Simulation summary

MoIr (space group P4/mmm, no. 123), compare: structure
functional: BEEF-vdW
BEEF-vdW formation energy: -0.296 eV/atom
standard deviation σ$_{BEEF}$ of the formation energy E$_{f}$: 0.046 eV/atom
ensemble standard deviation of the energy relative to the lower-energy structure reported in its trial: 6 meV atom⁻¹
ensemble probability of a negative energy relative to the trial's reported lower-energy structure: 0.00 %

Hf$_{19}$C$_{11}$P$_{5}$S$_{4}$ (space group P3m1, no. 156), compare: mixture
functional: BEEF-vdW
BEEF-vdW formation energy: -1.096 eV/atom
standard deviation σ$_{BEEF}$ of the formation energy E$_{f}$: 0.169 eV/atom
spread of ΔE = E − E(competing-phase mixture): 9 meV atom⁻¹
fraction of the ensemble in which it is lower in energy than the mixture of competing phases: 0.00 %